Simulation summary

HfZr2N (space group C2), +1% uniaxial strain along [100] | GGA-PBEsol (remark: without LO-TO splitting) | highest optical phonon frequency at Γ: 517 cm^-1
Nb3Rh (space group Pm-3n), +1.5% biaxial strain in the (001) plane, other dimensions held | GGA-PBEsol (remark: without LO-TO splitting) | highest optical phonon frequency at Γ: 281 cm^-1